{"compound": "gaseous Sc(OEt)3", "system": "name: triethoxoscandium", "method": "r2SCAN-D4//ωB97X-D3(BJ)", "remark": "not checked against measurements", "VIE [eV]": 8.26, "adiabatic ionization energy [eV]": 8.30, "vertical electron affinity EA_v [eV]": 0.25, "adiabatic electron affinity (AEA) [eV]": 0.40, "anion vertical detachment energy [eV]": 0.67}
{"compound": "gaseous SeH(NHtBu)", "system": "name: (tert-butylamido)hydridoselenium", "method": "B2GP-PLYP-D3(BJ)//ωB97X-D3(BJ)", "remark": "not checked against measurements", "VIE [eV]": 8.81, "AEA (anion consists of loosely bound fragments) [eV]": 0.35, "VDE (anion optimizes to a loose complex of fragments) [eV]": 2.55}
{"compound": "gaseous ScH(NEtMe)2", "system": "name: bis(ethylmethylamido)hydridoscandium", "method": "ωB97M-V//ωB97X-D3(BJ)", "remark": "not checked against measurements", "VIE [eV]": 7.85, "adiabatic ionisation potential (AIP) for forming the rearranged cation [eV]": 7.13, "adiabatic electron affinity (AEA) [eV]": 0.25, "anion vertical detachment energy [eV]": 0.46}
{"compound": "gaseous YEt2(NH2)", "system": "name: amidodiethylyttrium", "method": "CCSD(T)//ωB97X-D3(BJ)", "remark": "not checked against measurements", "VIE [eV]": 7.82, "adiabatic ionisation potential (AIP) for forming the rearranged cation [eV]": 7.07, "adiabatic electron affinity EA_ad (anion undergoes rearrangement) [eV]": 0.49, "vertical photodetachment energy of the anion in its rearranged form [eV]": 0.85}
{"compound": "gaseous Y(NH2)(OEt)2", "system": "name: amidodiethoxoyttrium", "method": "B2GP-PLYP-D3(BJ)//ωB97X-D3(BJ)", "remark": "not checked against measurements", "VIE [eV]": 8.65, "adiabatic ionization energy [eV]": 7.90, "vertical electron affinity EA_v [eV]": 0.15, "adiabatic electron affinity (AEA) [eV]": 0.38, "anion vertical detachment energy [eV]": 0.57}
{"compound": "gaseous ZnCpCl", "system": "name: chloro(cyclopentadienyl)zinc", "method": "CCSD(T)//ωB97X-D3(BJ)", "remark": "not checked against measurements", "VIE [eV]": 9.18, "adiabatic ionisation potential (AIP) for forming the rearranged cation [eV]": 8.79, "adiabatic electron affinity EA_ad (anion undergoes rearrangement) [eV]": 0.51, "vertical photodetachment energy of the anion in its rearranged form [eV]": 2.37}
{"compound": "gaseous PdMe2(PMe3)", "system": "name: dimethyl(trimethylphosphine)palladium", "method": "r2SCAN-D4//ωB97X-D3(BJ)", "remark": "not checked against measurements", "VIE [eV]": 7.37, "adiabatic ionisation potential (AIP) for forming the rearranged cation [eV]": 5.79, "adiabatic electron affinity (AEA) [eV]": 0.40, "anion vertical detachment energy [eV]": 0.70}
{"compound": "gaseous Sb(SMe)3", "system": "name: tris(methanethiolato)antimony", "method": "r2SCAN-D4//ωB97X-D3(BJ)", "remark": "not checked against measurements", "VIE [eV]": 8.00, "adiabatic ionization energy [eV]": 7.69, "adiabatic electron affinity (AEA) [eV]": 0.88, "anion vertical detachment energy [eV]": 1.94}
{"compound": "gaseous ScCl3(py)", "system": "name: trichloro(pyridine)scandium", "method": "r2SCAN-D4//ωB97X-D3(BJ)", "remark": "not checked against measurements", "VIE [eV]": 9.74, "adiabatic ionization energy [eV]": 9.51, "vertical electron affinity EA_v [eV]": 1.20, "adiabatic electron affinity (AEA) [eV]": 1.64, "anion vertical detachment energy [eV]": 1.94}
{"compound": "gaseous AlMe2(dmp)", "system": "name: (3-dimethylaminopropyl)dimethylaluminium", "method": "CCSD(T)//ωB97X-D3(BJ)", "remark": "not checked against measurements", "VIE [eV]": 8.58, "adiabatic ionization energy [eV]": 7.52}
{"compound": "gaseous Zr(GeH3)(NMe2)3", "system": "name: tris(dimethylamido)(germyl)zirconium", "method": "PBE0-D3(BJ)//ωB97X-D3(BJ)", "remark": "not checked against measurements", "VIE [eV]": 7.59, "adiabatic ionization energy [eV]": 7.12, "adiabatic electron affinity (AEA) [eV]": 0.16, "anion vertical detachment energy [eV]": 0.64}
{"compound": "gaseous ZrH(vinyl)3", "system": "name: hydridotrivinylzirconium", "method": "ωB97M-V//ωB97X-D3(BJ)", "remark": "not checked against measurements", "VIE [eV]": 9.17, "adiabatic ionisation potential (AIP) for forming the rearranged cation [eV]": 5.88, "adiabatic electron affinity EA_ad (anion undergoes rearrangement) [eV]": 0.42, "vertical photodetachment energy of the anion in its rearranged form [eV]": 0.80}